Within r2SCAN, wurtzite Si₀.₅Ge₀.₅ is found to have a unit-cell edge length a of 3.904 Å, a c-axis lattice parameter of 6.452 Å, a volumetric mass density of 3.928 g/cc, a ⟨dNN⟩ of 2.396 Å and a closest contact distance among atoms other than hydrogen of 2.396 Å.
CoCuAs₄ [P-1, No. 2] was studied in PET-OMat-S (machine-learned potential) (remark: without LO-TO splitting), where its highest-frequency Γ mode without LO–TO splitting equals 291 cm⁻¹.
Within LDA, purple plague (Al₂Au) [Fm-3m, No. 225] is found to have a mean density of states in a window of roughly ±0.2 eV centred on EF of 0.301 states/eV per atom and a mean carrier speed at the Fermi energy of 11.00 10⁵ m/s.
Within PBE0@PBE, hexagonal La₂O₂S(11-20) (8.1 Å thick film) is found to have a conduction band minimum below the vacuum level of 0.8 eV.
TaVC2 [Pmm2] was studied in r2SCAN (remark: doubtful), where its volume per atom equals 11 Å^3/atom.
half-Heusler HfNiSi(110) (10.1 Å thick film) was studied in PBE, where its work function φ equals 4.0 eV.
Within PBE, orthorhombic FeB₄(010) (5.3 Å thick film) (remark: doubtful) is found to have a mean density of states in a window of roughly ±0.2 eV centred on EF of 0.486 states/eV per atom.
Within r2SCAN, MoPAs(010) [Cmc2₁, No. 36] (11.6 Å thick film) (remark: doubtful: it includes the strain energy of another functional's geometry) is found to have a surface energy per unit area of 1.1 J m-2.